DFT results

[r2SCAN meta-GGA] low-density non-crystalline InGaZnO₄ (mass density 5.24 g/cm³), Ga atom (neighbours O at 1.84, 1.86, 1.87 and 1.89 Å; nearest metal Ga at 3.07 Å; 6.39 Å from the defect) at an O vacancy holding one H (charge 0; as H on metal; the missing O was bonded to 1 In and 2 Zn; nearest metals Zn at 1.9 Å, In at 2.4 Å, Zn at 2.9 Å, Ga at 3.1 Å and Ga at 3.4 Å) (remark: a learned potential made the glass; the structure isn't a minimum in HSE06; this form is never the stable one in HSE06): net s spin on the atom (in its PAW sphere) = 0.002 electrons, net p spin on the atom (in its PAW sphere) = 0.001 electrons, net d spin on the atom (in its PAW sphere) = 0.001 electrons